DFT results

Ni5Zr (space group Cmmm); DFT-r2SCAN; lowest optical phonon at the zone centre (negative if imaginary) 134.4 cm⁻¹
IrCrTa2 (space group P4/mmm), at 4 gigapascals; DFT-PBEsol; lowest optical phonon at the zone centre (negative if imaginary) 111.7 cm⁻¹
Ag2CdGeSe2Te2 (space group C2), -0.5% uniaxial strain along [010]; DFT-PBEsol; lowest optical phonon at the zone centre (negative if imaginary) 27.61 cm⁻¹
Zr3S2SeTe3 (space group Cm), at 6 GPa; r2SCAN+D3(BJ); lowest optical phonon at the zone centre (negative if imaginary) 43.60 cm⁻¹
VS2 (space group Pa-3), on the lattice of MnS2; MACE-MPA-0 (machine-learned potential); lowest optical phonon at the zone centre (negative if imaginary) -84.26 cm⁻¹
SnCs2Cl5I (space group I4mm); DFT-r2SCAN; lowest optical phonon at the zone centre (negative if imaginary) 30.91 cm⁻¹; mean electronic relative permittivity 2.928; long-wavelength refractive index (mean over directions) 1.711
GaCl2I (space group P-1); DFT (LDA); lowest optical phonon at the zone centre (negative if imaginary) 36.01 cm⁻¹
C2F6S (space group P2_1/m), at 4 gigapascals; r2SCAN+D3(BJ); lowest optical phonon at the zone centre (negative if imaginary) 20.25 cm⁻¹
Sn2Ni2ScLa (space group P-3m1); DFT-r2SCAN; lowest optical phonon at the zone centre (negative if imaginary) 90.14 cm⁻¹
RhNaS2 (space group R-3m); DFT-PBEsol; lowest optical phonon at the zone centre (negative if imaginary) -88.21 cm⁻¹
Pb7STe6 (space group R-3m); DFT-PBEsol; lowest optical phonon at the zone centre (negative if imaginary) 23.17 cm⁻¹; mean lattice thermal conductivity at 300 K 1.325 W/(m K); lattice thermal conductivity across the c axis at 300 K 1.220 W/(m K); lattice thermal conductivity along the c axis at 300 K 1.536 W/(m K); mean lattice thermal conductivity at 300 K with a single isotope of each element 1.328 W/(m K)
2H-WSe2 (space group P63/mmc), +6.75% shear strain between [1-100] and [11-20]; r2SCAN+D3(BJ); lowest optical phonon at the zone centre (negative if imaginary) 21.20 cm⁻¹
AlNiCu (space group Imma); DFT-PBEsol; lowest optical phonon at the zone centre (negative if imaginary) -57.90 cm⁻¹
Co7Ag (space group Fm-3m), on the lattice of Co7Cu; DFT-HSE06; lowest optical phonon at the zone centre (negative if imaginary) 124.9 cm⁻¹
orthorhombic Sb2Se3, -3% isotropic strain within the (010) plane; rVV10; lowest optical phonon at the zone centre (negative if imaginary) 15.46 cm⁻¹
AlCuNi2 (space group I4/mmm); DFT-PBEsol; lowest optical phonon at the zone centre (negative if imaginary) 197.6 cm⁻¹